InGaZnO4 in the amorphous phase, Zn atom (neighbours O at 1.89, 1.94 and 2.08 Å; H at 1.66 Å; nearest metal Zn at 2.98 Å; 1.66 Å from the defect) at an O vacancy holding one H (charge -1; as H on metal; the missing O was bonded to 1 In and 3 Zn; nearest metals Zn at 1.7 Å, Zn at 1.9 Å, Zn at 2.6 Å, In at 3.1 Å and Ga at 3.3 Å) by r2SCAN ΔSCF (remark: not checked against measurements; a learned potential made the glass; metals trap two of the electrons, and in HSE06 such forms are almost never as stable as charge +1; without the cell's charged background, about 0.2 eV higher per unit of positive charge) => Zn 2p core-level shift (CLS) from the mean Zn binding energy in the pristine film -0.01 eV